First-principles data

Crystal & Symmetry & Method & Result \\
\hline
MnSO$_{4}$·5H$_{2}$O & #2 & r2SCAN+U+rVV10 & Pugh ratio (K/G) 2.45; longitudinal sound velocity v$_{L}$ 5.17 km s⁻¹; shear sound velocity 2.66 km s⁻¹; average speed of sound 2.98 km s⁻¹; θ$_{Debye}$ 431 K; glass limit of κ$_{lat}$ 1.4 W/(m·K) \\
AgZn$_{3}$ & #194 & r²SCAN & Ag-4d N(E$_{F}$) per eV per Ag atom 0.032; Zn-3d N(E$_{F}$) per eV per Zn atom 0.004 \\
Hg3GeTe2F6 & P-3m1 & r2SCAN+rVV10 & energy separation between the two highest valence bands 0.08 eV \\
Rh2SnTe & P21/c & r²SCAN & (ρλ)_max (worst transport axis) 37.1 ×10⁻¹⁶ Ω m² \\